First-principles data

SrScHf2N4 (space group Imma) was studied in r²SCAN, where its volume equals 12.9 Å^3/atom. Sr24Si7O36(SeO4) (space group No. 3) was studied in r²SCAN, where its volume equals 14.7 Å^3/atom.